- MgO (Fm-3m), Al on Mg's site next to Ti on Mg's site, charge +1, spin 1, about C2v symmetry, nucleus: O with 6 Mg at 2.10 Å, 4.71 Å from the atom with the most spin, mean of 2 alike: DD-PBE0 on HSE06 geometries a_iso(¹⁷O) -0.35 MHz, ¹⁷O anisotropic hfi parameter (A∥ − a)/2 -0.12 MHz, e²qQ/h for ¹⁷O 0.14 MHz, ∫(ρ↑ − ρ↓) dV over the atom's Voronoi cell 0.001 electrons
- ordered Hf0.5Zr0.5O2 (Pc), Y on the Zr site next to La on the Hf site, polar orthorhombic phase, Hf and Zr in alternate (001) planes, charge -1, spin 1/2, about C1 symmetry, nucleus: O with 2 Hf at 2.05 to 2.12 Å and 1 Zr at 2.17 Å, 2.71 Å from the atom with the most spin: r²SCAN on HSE06 geometries (remark: this charge is never the stable one; the defect's images may have set the spin's place; in a test radical the isotropic part was over 25% off the all-electron value) a_iso(¹⁷O) -7.87 MHz, ¹⁷O anisotropic hfi parameter (A∥ − a)/2 -8.09 MHz
- α-quartz germanium(IV) oxide, oxygen–germanium divacancy, charge +1, spin 1/2, about C1 symmetry, nucleus: O with 2 Ge at 1.74 to 1.75 Å, 2.87 Å from the atom with the most spin: PBEsol on HSE06 geometries a_iso(¹⁷O) -10.7 MHz, ¹⁷O anisotropic hfi parameter (A∥ − a)/2 -3.63 MHz, e²qQ/h for ¹⁷O -7.31 MHz, ∫(ρ↑ − ρ↓) dV over the atom's Voronoi cell 0.022 electrons
- monoclinic hafnium(IV) oxide, Ta on the Hf site next to La on the Hf site, charge +1, spin 1/2, about C1 symmetry, nucleus: O with 2 Hf at 2.04 to 2.09 Å, 1 O at 2.09 Å and 1 La at 2.35 Å, with the most spin: DD-PBE0 on HSE06 geometries a_iso(¹⁷O) -54.4 MHz, ¹⁷O anisotropic hfi parameter (A∥ − a)/2 -78.1 MHz, e²qQ/h for ¹⁷O -7.71 MHz, ∫(ρ↑ − ρ↓) dV over the atom's Voronoi cell 0.469 electrons
- alpha-aluminum(III) oxide, Hf on the Al site next to Hf on the Al site, charge +1, spin 1/2, about D3 symmetry, nucleus: O with 4 Al at 1.87 to 1.98 Å, 3.59 Å from the atom with the most spin, mean of 3 alike: HSE06 a_iso(¹⁷O) -1.14 MHz, ¹⁷O anisotropic hfi parameter (A∥ − a)/2 -0.21 MHz, e²qQ/h for ¹⁷O 2.34 MHz, η 0.76, ∫(ρ↑ − ρ↓) dV over the atom's Voronoi cell 0.000 electrons
- beta-gallium sesquioxide (C2/m), Zn on the Ga site next to Mg on the Ga site, charge 0, spin 1, on the Ga site with 4 O at a mean 1.84 Å and the Ga site with 6 O at a mean 2.00 Å, about C1 symmetry, nucleus: O with 1 Ga at 1.89 Å, 1 Zn at 1.98 Å and 1 Mg at 2.07 Å, with the most spin: r²SCAN on HSE06 geometries (remark: the ground state is unsure; in a test radical the isotropic part was over 25% off the all-electron value) a_iso(¹⁷O) -48.5 MHz, ¹⁷O anisotropic hfi parameter (A∥ − a)/2 -54.4 MHz
- zircon-type hafnium(IV) silicate, Ti on the Hf site, charge -1, spin 1/2, about D2d symmetry, nucleus: O with 1 Si at 1.63 Å and 2 Hf at 2.11 to 2.25 Å, 4.35 Å from the atom with the most spin, mean of 8 alike: HSE06 a_iso(¹⁷O) -0.32 MHz, ¹⁷O anisotropic hfi parameter (A∥ − a)/2 -0.16 MHz, ∫(ρ↑ − ρ↓) dV over the atom's Voronoi cell 0.000 electrons
- tetragonal SrTiO3 (I4/mcm), Ru on Ti's site, charge -1, spin 1/2, about C4h symmetry, nucleus: O with 1 Ti at 1.84 Å, 1 Ru at 2.03 Å and 4 Sr at 2.75 to 2.78 Å, 2.03 Å from the atom with the most spin, mean of 2 alike: r²SCAN on HSE06 geometries (remark: some of the distortion may be the host's own; in a test radical the isotropic part was over 25% off the all-electron value) a_iso(¹⁷O) -0.23 MHz, ¹⁷O anisotropic hfi parameter (A∥ − a)/2 1.09 MHz
- hexagonal lanthanum sesquioxide (P-3m1), Co on the La site, charge -2, spin 1, about C1 symmetry, nucleus: O with 1 Co at 1.91 Å and 3 La at 2.39 to 2.43 Å, 1.91 Å from the atom with the most spin, mean of 2 alike: r²SCAN on HSE06 geometries (remark: in a test radical the isotropic part was over 25% off the all-electron value) a_iso(¹⁷O) -3.20 MHz, ¹⁷O anisotropic hfi parameter (A∥ − a)/2 -2.33 MHz
- rutile TiO2 (P42/mnm), Hg on Ti's site, charge -1, spin 1/2, about Ci symmetry, nucleus: O with 3 Ti at 1.95 to 1.96 Å, 4.55 Å from the atom with the most spin, mean of 2 alike: DD-PBE0 on HSE06 geometries (remark: this charge is never the stable one) a_iso(¹⁷O) -2.53 MHz, ¹⁷O anisotropic hfi parameter (A∥ − a)/2 -0.89 MHz, e²qQ/h for ¹⁷O 1.31 MHz, ∫(ρ↑ − ρ↓) dV over the atom's Voronoi cell 0.005 electrons
- monoclinic ZrO2 (P21/c), Ni on Zr's site, charge -1, spin 1/2, about C1 symmetry, nucleus: O with 3 Zr at 2.10 to 2.21 Å and 1 Ni at 2.17 Å, 2.17 Å from the atom with the most spin: HSE06 a_iso(¹⁷O) -45.6 MHz, ¹⁷O anisotropic hfi parameter (A∥ − a)/2 -10.0 MHz, e²qQ/h for ¹⁷O -1.61 MHz, η 0.24, ∫(ρ↑ − ρ↓) dV over the atom's Voronoi cell 0.057 electrons, site-projected net spin of s character (PAW sphere) 0.005 electrons
- cubic Y2O3 (Ia-3), Ca on Y's site next to a vacancy of O, charge 0, spin 1/2, on the Y site with 6 O at a mean 2.28 Å, about C1 symmetry, nucleus: O with 4 Y at 2.22 to 2.36 Å, 2.22 Å from the atom with the most spin: r²SCAN on HSE06 geometries (remark: in a test radical the isotropic part was over 25% off the all-electron value) a_iso(¹⁷O) -13.4 MHz, ¹⁷O anisotropic hfi parameter (A∥ − a)/2 -3.34 MHz
- zircon (ZrSiO4), silicon–oxygen divacancy, charge -3, spin 1/2, about Cs symmetry, nucleus: O with 1 Si at 1.60 Å and 2 Zr at 2.12 to 2.26 Å, 5.82 Å from the atom with the most spin: r²SCAN on HSE06 geometries (remark: in a test radical the isotropic part was over 25% off the all-electron value) a_iso(¹⁷O) -10.6 MHz, ¹⁷O anisotropic hfi parameter (A∥ − a)/2 -0.95 MHz
- rutile SnO2 (P42/mnm), Cu on Sn's site, charge 0, spin 3/2, about C2v symmetry, nucleus: O with 1 Cu at 2.01 Å and 2 Sn at 2.05 Å, 2.01 Å from the atom with the most spin, mean of 4 alike: DD-PBE0 on HSE06 geometries (remark: the ground state is unsure) a_iso(¹⁷O) -20.4 MHz, ¹⁷O anisotropic hfi parameter (A∥ − a)/2 -8.30 MHz, e²qQ/h for ¹⁷O 7.21 MHz, ∫(ρ↑ − ρ↓) dV over the atom's Voronoi cell 0.165 electrons
- α-quartz silicon(IV) oxide, Zr on the Si site next to Zr on the Si site, charge -1, spin 1/2, about C1 symmetry, nucleus: O with 1 Si at 1.59 Å and 1 Zr at 1.97 Å, 4.64 Å from the atom with the most spin: r²SCAN on HSE06 geometries (remark: a lower, rearranged state exists; in a test radical the isotropic part was over 25% off the all-electron value) a_iso(¹⁷O) -16.7 MHz, ¹⁷O anisotropic hfi parameter (A∥ − a)/2 -3.47 MHz
- indium gallium zinc oxide (InGaZnO4) (P2/m), In vacancy next to N on the O site, Ga and Zn ordered in rows, charge +1, spin 1/2, on the In site with 6 O at a mean 2.19 Å and the O site with 1 Ga and 3 In at a mean 2.15 Å, about C1 symmetry, nucleus: O with 1 N at 1.38 Å, 1 Ga at 2.11 Å and 2 In at 2.42 to 2.44 Å, 1.38 Å from the atom with the most spin: PBEsol on HSE06 geometries a_iso(¹⁷O) -3.69 MHz, ¹⁷O anisotropic hfi parameter (A∥ − a)/2 -18.9 MHz, e²qQ/h for ¹⁷O -9.84 MHz, ∫(ρ↑ − ρ↓) dV over the atom's Voronoi cell 0.112 electrons